First-principles data

When SiC (3C, F-43m) is measured, the smallest direct gap is 6.0 eV (298 K). 8H-SiC (space group P63mc) was studied in r2SCAN0, where its calculated Eg^dir equals 4.843 eV.

rhombohedral SeSnY₂ (space group R3̄m) was studied in DFT-r2SCAN, where its lowest ω_opt(Γ) (< 0 if imaginary) equals 119.0 cm-1.

Within DFT-r2SCAN, tetragonal CGe₂Si₃ (space group I4̄m2) (-3.6% uniaxial strain along [110]) is found to have a lowest ω_opt(Γ) (< 0 if imaginary) of 96.92 cm-1.

Within DFT-HSE06, Ti6AgAu (space group Pm-3) is found to have an average DOS within approximately ±0.4 eV of the Fermi level of 0.691 states/eV per atom, an ω_max(Γ) of the simulation cell of 315.1 cm-1 and a Ti₃Au–Ti₃Ag mixing energy (Pm3̄n endmembers as reference) of 1.515 meV per atom.

Within r2SCAN+SOC, CoSn2 (space group I4/mcm) (+2.4% uniaxial strain along [100], other dimensions held) is found to have an average DOS within approximately ±0.2 eV of the Fermi level of 0.454 states/eV per atom, a strain energy per atom of 6.942 meV per atom and a longitudinal stress in uniaxial tension (+) or compression (−) of 5.007 GPa.

Rb2CsKAg4Se4 (space group C2/m) was studied in r2SCAN+SOC, where its cell volume per atom equals 30.0 A^3/atom.

trigonal SSe₃Sn₃Te₂ (space group P3m1) was studied in r2SCAN+D3(BJ), where its average DOS within approximately ±0.2 eV of the Fermi level equals 0.171 states/eV per atom.

Within DFT-HSE06, Li2Be2PSb (space group P4mm) is found to have a cell volume per atom of 15.3 A^3/atom.

trigonal C₃Hf₄TaV (space group P3m1) (on the lattice of TaNb4VC3) was studied in DFT-HSE06, where its calculated bandgap equals 0.00 eV.

orthorhombic Br₃ClCs₂F₂Se (space group Fmm2) was studied in rMS-RPBEl, where its heat of formation equals -1.35 eV atom⁻¹.

Within DFT-PBEsol, orthorhombic CdMgO₃Zn (space group Imm2) is found to have a compression modulus of 122 GPa.

Within DFT-HSE06, TiCoSi (space group P-62m) (+2.4% uniaxial strain along [11-20]) is found to have an average DOS within approximately ±0.2 eV of the Fermi level of 0.381 states/eV per atom, a strain energy per atom of 6.577 meV per atom and a longitudinal stress in uniaxial tension (+) or compression (−) of 6.786 GPa.